orthorhombic AgC2N3 (010) (space group Pnma), outermost layer AgC2N3, subsurface AgC2N3, from the bulk band edges by HSE => ionization potential 6.9 eV
y-Y2Si2O7 (001), outermost layer a half-occupied layer of Y, subsurface O and 2 O, from the bulk band edges by r²SCAN => ionization potential 5.3 eV